Compound; System; Functional; Remark; Fermi level above the amorphous InGaZn4O7 VBM at which charge states +2 and +1 have equal formation energy [eV]
V_O–H complex near the a-Al2O3/a-InGaZn4O7 interface; d_int = 0.1 Å (in a-Al2O3, from interface #1); DFT-r2SCAN; "one site in one model; one charge is only metastable; the glass itself may hold the carrier; the passivant doesn't stay bonded at the defect; includes a wider rearrangement of the stack; its depth differs with its charge; the same calculation in HSE06 missed its lab check"; -0.46